Simulation summary

Within DFT-PBEsol, La2Mn4AlGa3C2 (I4mm) is found to have an E$_{mix}$ (ref. LaMn$_2$Al$_2$C and LaMn$_2$Ga$_2$C, both P4/mmm) of -0.191 meV/atom, a Poisson's ratio (Voigt–Reuss–Hill average) of 0.210, a longitudinal sound speed in the polycrystalline material of 6.266 km/s, a shear sound speed (polycrystalline) of 3.795 km/s and a θ$_D$^el of 512.0 K.